a single Ir adatom on Ir(111) under 3% of biaxial tension by r2SCAN+rVV10 (remark: the program warned about an electronic state) -> distance to the closest Ir atom at the energetically most favorable site 2.39 Å, Δz from the clean surface's topmost atom, at the most stable binding site 1.50 Å, net atomic charge from Bader analysis at the most stable site -0.06 e, Hirshfeld spin moment (absolute value) of the adsorbed atom at its global-minimum adsorption site 0.32 μB